Simulation summary

PBEsol gives GeHfSiTi (No. 47) an atomic volume of 16 A^3/atom.
CHGNet 0.3.0 (machine-learned potential) gives In4NAs3 (Pmm2) an atomic volume of 25 A^3/atom.
PBE+D3(BJ) gives WSSe (R3m) an atomic volume of 19 A^3/atom.
rSCAN predicts that CuSiSb2 (P4/mmm) (at 4 GPa) has an atomic volume of 19 A^3/atom.
MACE-MPA-0 (machine-learned potential) gives Cu2O4SiZn (No. 164) an atomic volume of 11 A^3/atom.
r2SCAN gives GeO8Si3 (No. 5) (uniaxial strain ε = -1.6% along [010]) an atomic volume of 14 A^3/atom.
PET-OMAD-S (machine-learned potential) gives Ge3N8Sn3 (No. 166) an atomic volume of 12 A^3/atom.
PET-MAD-S 1.6 (machine-learned potential) predicts that AlHf2Zr (No. 25) has an atomic volume of 21 A^3/atom.
GFN1-xTB (tight binding) predicts that Mo3Se8W (No. 25) (-0.75% isotropic strain within the (010) plane) (remark: doubtful: it relaxed to a cell whose proportions differ from the given one's by over 8%) has an atomic volume of 19 A^3/atom.
PBE gives Co2NiSi2V (No. 26) (+0.8% isotropic strain within the (001) plane) an atomic volume of 12 A^3/atom.
PBE gives Al3As5Ga3Sb (No. 8) (+1% isotropic strain within the (001) plane) an atomic volume of 25 A^3/atom.
PET-OMAD-S (machine-learned potential) predicts that wurtzite GaSb (P63mc) has an atomic volume of 28 A^3/atom.
SevenNet-l3i5 (machine-learned potential) predicts that La3LuO6 (No. 156) has an atomic volume of 16 A^3/atom.
WC gives MgNi2O3 (No. 164) (-3% isotropic strain within the (0001) plane) an atomic volume of 9 A^3/atom.
SevenNet-l3i5 (machine-learned potential) predicts that Cd2Mg2S3Te (No. 47) has an atomic volume of 22 A^3/atom.
PBE+U predicts that MnNb2O9Pb3 (No. 8) has an atomic volume of 15 A^3/atom.